We ran rev-vdW-DF2 on B substituting for Si in CrSiTe3 (R-3) (1 in 6) and found that its substitutional energy is 0.55 eV. When Ag substituting for Mo in Mo3Te4 (R-3) (1 in 12) is calculated with PBEsol, the substitutional energy is 1.35 eV. When cobalt at the iridium position (Co_{Ir}) (site 2 of 2) in tetragonal RuIr3 (I4/mmm) (1 out of 24) is calculated with rVV10 (remark: doubtful: it includes the strain energy of another functional's geometry), the substitutional energy is 0.20 eV. We ran r2SCAN on cobalt at the magnesium position (Co_{Mg}) in periclase (MgO) (1 out of 27) (remark: doubtful: the run may have ended in a false, metastable or unconverged electronic or spin state) and found that its substitutional energy is 4.32 eV. When germanium at the silicon position (Ge_{Si}) (site 2 of 2) in monoclinic BaSi2 (C2/m) (1 out of 16) is calculated with optB88-vdW (remark: doubtful: it includes the strain energy of another functional's geometry), the substitutional energy is -0.25 eV. When gallium at the indium position (Ga_{In}) in monoclinic Pd3InSn2 (C2/m) (1 out of 6) is calculated with PBEsol, the substitutional energy is -0.05 eV. We ran PBEsol on bismuth at the tellurium position (Bi_{Te}) (site 1 of 3) in a sheet of WMoSeTe3 (1 out of 18) and found that its substitutional energy is 1.53 eV. We ran mBEEF on selenium at the arsenic position (Se_{As}) in rhombohedral FrRb2Ag3As2 (R-3m) (1 out of 8) (remark: doubtful) and found that its substitutional energy is 0.12 eV. When ruthenium at the zinc position (Ru_{Zn}) in trirutile ZnTa2O6 (1 out of 4) is calculated with HSE06, the substitutional energy is 2.01 eV. We ran PET-OMat-S (machine-learned potential) on lithium at the nickel position (Li_{Ni}) in L12 PtNi3 (1 out of 24) and found that its substitutional energy is -0.50 eV. We ran PET-OMat-S (machine-learned potential) on arsenic at the selenium position (As_{Se}) (site 4 of 5) in trigonal Mo3VS3Se5 (P3m1) (1 out of 15) (remark: doubtful: it includes the strain energy of another functional's geometry) and found that its substitutional energy is 1.19 eV. When Ti substituting for Mo in V7Mo (R-3m) (1 in 4) is calculated with PBEsol, the substitutional energy is 0.47 eV. When a Na substitutional on Co in Co2Ta (Fd-3m) (substituted fraction x = 1/16) is calculated with SOGGA, the substitutional energy is 4.57 eV. We ran r2SCAN on Al substituting for Si (site 2 of 2) in CaZrIr4Si4 (P4/mmm) (1 in 16) and found that its substitutional energy is 0.51 eV. When Pt substituting for Bi (site 2 of 2) in BiTaO4 (P-1) (1 in 4) is calculated with revTPSS (remark: doubtful: it includes the strain energy of another functional's geometry), the substitutional energy is 4.43 eV. When zirconium at the barium position (Zr_{Ba}) in rhombohedral Ba2LaTaO6 (R-3) (1 out of 8) is calculated with HSE06 (remark: doubtful: it includes the strain energy of another functional's geometry), the substitutional energy is 3.14 eV. When arsenic at the silicon position (As_{Si}) (site 3 of 3) in monoclinic Ge5Si3C6 (Cm) (1 out of 9) is calculated with MACE-MPA-0 (machine-learned potential), the substitutional energy is 0.38 eV. When B substituting for Al (site 2 of 2) in Sc2InAl3N6 (P-3m1) (1 in 12) is calculated with HSE06 (remark: doubtful: it includes the strain energy of another functional's geometry), the substitutional energy is 4.48 eV. We ran r2SCAN on silicon at the oxygen position (Si_{O}) (6-fold site) in A-type La2O3 (1 out of 18) and found that its substitutional energy is 8.84 eV. When gold at the tantalum position (Au_{Ta}) in M-type GdTaO4 (C2/c) (1 out of 4) is calculated with MACE-MPA-0 (machine-learned potential), the substitutional energy is 12.43 eV. When Pb substituting for In (site 1 of 5) in In5AlAs2Sb4 (Pm) (1 in 10) is calculated with r2SCAN, the substitutional energy is 1.09 eV. We ran PET-OMat-S (machine-learned potential) on titanium at the scandium position (Ti_{Sc}) (next to 2 C and 1 N) in monoclinic Sc4CNSe2 (P2/m) (1 out of 16) and found that its substitutional energy is 0.69 eV. We ran PBEsol on indium at the palladium position (In_{Pd}) in tetragonal BaPdGa6 (P4/mmm) (1 out of 4) and found that its substitutional energy is 1.61 eV. We ran MACE-MPA-0 (machine-learned potential) on Pt substituting for Ni in PdCo2NiGe2 (P3m1) (1 in 6) and found that its substitutional energy is -0.08 eV. We ran SOGGA on aluminum at the silicon position (Al_{Si}) in tetragonal Zr2Ti2GeSi (P4mm) (1 out of 4) and found that its substitutional energy is 1.91 eV. We ran PBEsol on arsenic at the phosphorus position (As_{P}) in orthorhombic Sr4PSe2 (Cmcm) (1 out of 6) and found that its substitutional energy is -0.19 eV. We ran PBEsol on strontium at the rubidium position (Sr_{Rb}) in rhombohedral Rb2K2CdP2 (R-3m) (1 out of 8) and found that its substitutional energy is -0.32 eV. We ran MACE-MPA-0 (machine-learned potential) on Ag substituting for Sn in KSn2I5 (Fmmm) (1 in 8) and found that its substitutional energy is 0.91 eV. When scandium at the titanium position (Sc_{Ti}) in rhombohedral TiW6 (R-3m) (1 out of 4) is calculated with r²SCAN+SOC (remark: doubtful: it includes the strain energy of another functional's geometry), the substitutional energy is 1.19 eV. We ran LDA on nickel at the ruthenium position (Ni_{Ru}) (8-fold site) in tetragonal NbRu2RhAl2 (P4mm) (1 out of 8) (remark: doubtful: it includes the strain energy of another functional's geometry) and found that its substitutional energy is -0.13 eV. When gold at the zinc position (Au_{Zn}) in tetragonal CaPtZnAl2 (I4mm) (1 out of 9) is calculated with HSE06, the substitutional energy is -0.88 eV. We ran PBEsol on lithium at the palladium position (Li_{Pd}) in tetragonal Zr2PdAu3 (P4mm) (1 out of 4) and found that its substitutional energy is 1.28 eV.